First-principles data

[r2SCAN] Ni2FeMn(100) slab in I-4m2, no. 119, film thickness 5.3 Å: net magnetization = 2.10 μB/atom
[PBEsol] L10 FeNi in P4/mmm, (110) surface, 8.7 Å film: net magnetization = 1.70 μB/atom
[PBEsol] Co3Fe(111) slab in Pm-3m, no. 221, film thickness 4.0 Å: net magnetization = 1.89 μB/atom
[LAK] TiNi2O4 in Fd-3m, no. 227: net magnetization = 0.57 μB/atom
[PBEsol] hcp Co in P63/mmc, (10-10) surface, 6.5 Å film: net magnetization = 1.72 μB/atom
[PBE] TiKSe2(11-20) slab in R3m, no. 160, film thickness 7.5 Å: net magnetization = 0.25 μB/atom
[PBE] Pd2CoMn(110) slab in Pmmm, no. 47, film thickness 4.4 Å: net magnetization = 1.70 μB/atom
[HSE03] MnMgK2F6 in C2/m, no. 12: net magnetization = 0.50 μB/atom
[PBE] CoCrSi2 in P21, (001) surface, 4.6 Å film: net magnetization = 0.75 μB/atom
[LDA] BiSbMnFeO6 in R3, no. 146: net magnetization = 0.71 μB/atom
[PBE] RuFe, (110) film, about 8 Å thick, with Rh for the outermost Ru: net magnetization = 1.80 μB/atom
[vdW-DF-C09] AuNi in C2/m, no. 12: net magnetization = 0.18 μB/atom
[LDA] CdCl2-type NiCl2 in R-3m, sheet, 1 layer: net magnetization = 0.67 μB/atom
[PBE+D3(BJ)] SnVSe4 in P2/m, no. 10: net magnetization = 0.13 μB/atom
[optB88-vdW+U] TiTa2HfO8 in Cmm2, no. 35: net magnetization = 0.15 μB/atom
[r2SCAN] AgCo(10-10) slab in R-3m, no. 166, film thickness 3.9 Å: net magnetization = 0.99 μB/atom
[r2SCAN] ZnMnS2, (110)-oriented slab, slab thickness ca. 7 Å, Miller indices {100} in the underlying cubic lattice, Sn substitution at the outermost Mn positions: net magnetization = 0.39 μB/atom
[r2SCAN] Sr2SbVO6 in Fm-3m, no. 225: net magnetization = 0.20 μB/atom
[PBEsol] AlCuCo2 in C2/c, no. 15: net magnetization = 0.52 μB/atom
[PBEsol] VLiF4(110) slab in I41/a, no. 88, film thickness 3.4 Å: net magnetization = 0.33 μB/atom
[r2SCAN] NiCo5Fe6 in Cmmm, no. 65: net magnetization = 2.34 μB/atom
[SCAN] L21 SnCo2V: net magnetization = 0.75 μB/atom; vs expt.: saturation moment per atom = 0.302 μB (L2_1 Heusler)
[LDA] CoPt in R-3m, (11-20) surface, 8.0 Å film: net magnetization = 1.12 μB/atom
[r2SCAN] orthorhombic Co2Si(100) slab, film thickness 7.2 Å: net magnetization = 0.74 μB/atom